Calculated properties

Formula, Space group, Functional, Atomic volume [Å^3/atom]
KLaSe2, "R-3m, #166", r2SCAN, 32.4